HSE06 ΔSCF on r²SCAN+rVV10 geometries gives an N atom (bonded to 2 H and C, and to Hf of the surface; donating an H bond to O) of intact adsorbed BuNH2 on monoclinic HfO2(-111) hydroxylated to 2.3 bridged and 2.3 terminal OH groups/nm² (coverage 0.76 per nm²) (remark: not checked against measurements) a core-level N 1s binding-energy shift (relative to N bonded to 2 H and C in gaseous BuNH2) of -0.18 eV. r²SCAN with a full core hole predicts that an O atom (neighbours Ga at 1.88 Å (which has 4 O), Ga at 1.90 Å (4 O), In at 2.24 Å (5 O), Zn at 2.45 Å (5 O)) in melt-quenched amorphous InGaZnO4 (quench rate 3 K/ps) (defect-free, quenched sample 1, 1 eV broadening, energy scale calibrated to ZnO's measured peak) (remark: such values missed their lab check; a learned potential made the glass) has an onset of the O K-edge absorption (where the cross-section reaches 0.25 Mb) of 532.43 eV, a centroid of the O K-edge absorption (over 528 to 548 eV) of 538.61 eV, a peak energy of the O K-edge absorption (1st of 2 peaks) of 534.0 eV and a peak energy of the O K-edge absorption (2nd of 2 peaks) of 542.6 eV. ωB97M-V//r²SCAN+rVV10 predicts that the reaction O-MoOCl3* + H2O → O-MoOCl2(OH)* + HCl (co-reactant's ligand exchange; following O-H* + MoOCl4 → O-MoOCl3* + HCl; the grafted Mo is bonded to one O of the surface) on α-cristobalite SiO2(101) with 4.9 single silanols per nm² (1.63 nm² cell) (remark: r2SCAN+rVV10 missed its lab check on barriers) has an activation barrier (from the adsorbed state) of 0.81 eV, a transition-state energy (relative to the separated reactants) of -0.08 eV, a reverse barrier (from the adsorbed products) of 0.10 eV and an overall barrier (largest rise from any state to a later one, desorption included) of 1.17 eV. r²SCAN gives a Ga atom (neighbours O at 1.82, 1.83, 1.87 and 1.88 Å; nearest metal Ga at 2.97 Å; 4.37 Å from the defect) at an O vacancy (charge +1; the missing O was bonded to 3 Ga; nearest metals Ga at 1.8 Å, Ga at 1.9 Å, Ga at 2.9 Å, Zn at 3.7 Å and Ga at 3.7 Å) in amorphous gallium zinc oxide with an atomic Ga:Zn ratio of 5:1 (remark: not checked against measurements; a learned potential made the glass; this method's Ga and In couplings were 30 to 70% too small in two measured radicals; the isotropic part lacks core polarization; this form is never the stable one in HSE06) an isotropic ⁶⁹Ga hyperfine coupling of 58.7 MHz, a principal ⁶⁹Ga hyperfine value (smallest in size) of 55.9 MHz, a principal ⁶⁹Ga hyperfine value (middle in size) of 56.3 MHz and a principal ⁶⁹Ga hyperfine value (largest in size) of 64.0 MHz. r²SCAN gives an O atom (bonded to 1 In and 3 Zn; 2.81 Å from the defect) at interstitial H (charge -1; as a hydroxyl; nearest metals Zn at 2.3 Å, Zn at 2.3 Å, Zn at 2.4 Å, Zn at 2.5 Å and Zn at 2.7 Å) in amorphous In-Zn oxide (In:Zn = 1:3) (remark: not checked against measurements; a learned potential made the glass; it may ionize in a larger cell; metals trap two of the electrons, and in HSE06 such forms are almost never as stable as charge +1; includes a lasting rearrangement of the glass; without the cell's charged background, about 0.2 eV higher per unit of positive charge; with the core hole its sign may differ) an initial-state O 1s binding-energy shift (relative to its element's mean in the defect-free film) of 0.03 eV and an initial-state O 1s binding-energy shift (relative to the same atom without the defect) of -0.04 eV. DD-RSH-CAM gives Er at a substitutional site (ErSi) in diamond cubic silicon (Fd-3m, No. 227) (remark: not converged with the cell's size; a charge may not be stable; this method missed its lab check on levels) an emission width at 300 K (electron capture at charge 0) of 0.28 eV. LAK on r²SCAN geometries predicts that an O atom (bonded to 3 Ga; 3.96 Å from the defect) (the higher in coupling of 2 such) at an O vacancy (charge +2; the missing O was bonded to 3 Ga; nearest metals Ga at 1.7 Å, Ga at 2.0 Å, Ga at 2.0 Å, Ga at 3.0 Å and Ga at 3.5 Å) in amorphous Ga2O3 (a-Ga2O3) (remark: such values missed their lab check; a learned potential made the glass; includes a lasting rearrangement of the glass) has a quadrupole coupling C_Q of ¹⁷O of 7.16 MHz. LC-ωPBE + transition-state theory with a kT/h prefactor predicts that a Si dangling bond (backed by three Si, a centre of the Pb family) near the interface of Si(001)/Si2N2O interface (0.8 Å into the Si from interface 1, total charge 0, reaction: Si• + HF → Si-F + H) (remark: one path at one site in one model; the released atom ends up bonded, not free; an end point may not be fully relaxed; not checked against measurements) has a log10 of the zero-point-corrected reverse rate per second (at 125 °C) of -12.8 and a log10 of the zero-point-corrected reverse rate per second (at 400 °C) of -2.1. r²SCAN+rVV10 predicts that an unsupported 5-cation-layer Hf0.5Zr0.5O2 (101) slab cleaved from the tetragonal P42/nmc phase (indexed on a 3.6 × 3.6 × 5.2 Å cell, Hf and Zr in alternate planes, at +1.5% biaxial strain, bare) (remark: not checked against measurements; it may have no barrier to the lower form; only metastable; the k-mesh can miss a band edge) has an electron affinity (from the bulk band edge, polarization's positive face) of 2.74 eV and an electron affinity (from the bulk band edge, polarization's negative face) of 2.81 eV. transition-state theory on r²SCAN+rVV10 gives the reaction SiH2I2 → SiH2I* + I* at a full inhibitor layer of (dimethylamino)trimethylsilane (bound by SiMe3(NMe2) → SiC5H14N* + ½ H2; 2.0 per nm²) on W (110), bare (1.48 nm² cell, gas at 10 Pa) (remark: not checked against measurements; from a constrained structure, not a true saddle; other bonds change too; the inhibitors move aside, over an unknown barrier; the top may be a constrained point on the way into the layer; with estimated vibrations) a log10 of the net rate per site in s⁻¹, ignoring competing reactions (250 °C) of -4.0, a log10 of the net rate per site in s⁻¹, ignoring competing reactions (400 °C) of -3.3 and a log10 of the net rate per site in s⁻¹, ignoring competing reactions (550 °C) of -2.8. r²SCAN+rVV10//rev-vdW-DF2 gives the reaction HCOOH* → HCOO* + H* on Mo(110) precovered with 6.2 O per nm² (1.12 nm² cell) (remark: the same calculation in rev-vdW-DF2 missed its lab check on clean surfaces' barriers; the barrier may be too high, as the path starts above the reactants' lowest state; any barrier to entering the layer is left out) an energy of the transition state relative to the gas-phase reactant of -0.84 eV. scalar-relativistic Hartree-Fock predicts that an isolated neutral Ru–La atom pair (lowest electronic state found, relative to the separate atoms) (remark: not checked against measurements) has an interaction energy (1.4 Å apart) of 37.18 eV, an interaction energy (1.5 Å apart) of 22.05 eV, an interaction energy (1.6 Å apart) of 12.72 eV, an interaction energy (1.8 Å apart) of 3.766 eV and an interaction energy (2 Å apart) of 1.040 eV.